- Ga₂MgPt₂Zn₂ (R3̄m, #166), Al dopant on a Pt site (Al_Pt), 1 in 8: v2-sregTM density of states within about 0.4 eV of the Fermi level 0.289 states/eV per atom
- Ir₂O₆Sn (C2/m, #12): TASK density of states within about 0.4 eV of the Fermi level 0.534 states/eV per atom